Calculations on methanethiol adsorbed on methylated a-SiO₂ slab modeling SiOCH, bearing 2.8 Si-CH₃ groups and 1.4 OH groups per nm² (1.45 nm² cell, gas at 10 Pa) with transition-state theory on HSE06-D3(BJ)//r2SCAN+rVV10 (remark: not checked against measurements; one patch of a glass that a learned potential made; the slab may have a lower form) yield a log10 of the equilibrium fractional coverage by the intact molecule at 250 °C, ignoring reactions of -6.1.

Calculations on MoO2Cl2 adsorbed on a full inhibitor layer of benzotriazole (bound by benzotriazole + NH2* → C6H4N3* + NH3; 3.4 per nm²) on a-Si₃N₄ with 4.3 NH₂/nm² and 4.3 NH/nm² (1.16 nm² cell, gas at 10 Pa) with transition-state theory on rev-vdW-DF2//r2SCAN+rVV10 (remark: not checked against measurements; one patch of a glass that a learned potential made; the slab has a lower form; with estimated vibrations) yield a log10 of the equilibrium fractional coverage by the intact molecule at 400 °C, ignoring reactions of -9.2.

With transition-state theory on optB88-vdW//r2SCAN+rVV10, we obtain for 1,3-diisopropylimidazol-2-ylidene adsorbed on bare tungsten(110) (1.13 nm² cell, gas at 10 Pa) (remark: not checked against measurements) a log10 of the equilibrium fractional coverage by the intact molecule at 250 °C, ignoring reactions of 0.0.